First-principles data

compound & case & functional & remark & rigid-band blue shift of the absorption edge of the undoped host at the same hole density [eV] & optical mass m$_{opt}$ of the pristine host in the rigid-band approximation (RBA) at equivalent hole doping [m_0] & bare plasma energy for the same number of holes in the rigid bands of the undoped host [eV] \\
\hline
phosphorus-doped ZnSe (F-43m) with a dopant concentration of 3.4×10²⁰ atoms/cm³ (1.56% of the selenium replaced) & neutral dopants arranged periodically, fixed undoped r2SCAN cell, without spin-orbit interaction & r²SCAN & the same calculation in HSE06 missed its lab check & 0.186 & 0.680 & 0.835 \\